Simulation summary

Au (Fm-3m, cubic), interstitial O atom, most stable site, O next to 4 Au | r²SCAN | shortest oxygen-gold distance: 2.14 angstrom | distance between the O atom and the closest Au site of the perfect lattice: 1.78 angstrom